DD-PBE0 on HSE06 geometries gives interstitial O next to interstitial O in beta-Si3N4 in P63/m (charge -1, spin 1/2, about C1 symmetry, nucleus: N with 1 N at 1.36 Å and 2 Si at 1.73 to 1.75 Å, 1.36 Å from the atom with the most spin) (remark: the sign means little, as η is near 1) a quadrupole coupling eQVzz/h of ¹⁴N of -4.72 MHz.